Calculated properties

- SnCoBaTe4 [I-4]: GGA-PBE lattice parameter along the a axis 8.774 Å, unit-cell parameter c 6.559 Å, density ρ 5.429 g/cm^3, avg. NN distance r_NN 2.775 Å
- CrTbSi3 [Cmmm]: GGA-PBE lattice parameter along the a axis 3.900 Å, cell length b 22.44 Å, unit-cell parameter c 3.985 Å
- CuYOS [Pmm2]: GGA-PBEsol lattice parameter along the a axis 3.818 Å, cell length b 4.229 Å, unit-cell parameter c 4.114 Å, density ρ 5.013 g/cm^3, avg. NN distance r_NN 2.155 Å, minimum first-shell distance around Cu 2.074 Å
- In3AlSc2N6 [P1], biaxially strained by +0.75% in the (010) plane: GGA-PBE lattice parameter along the a axis 6.064 Å, cell length b 6.013 Å, unit-cell parameter c 6.576 Å, density ρ 5.147 g/cm^3, avg. NN distance r_NN 2.041 Å, minimum first-shell distance around In 2.146 Å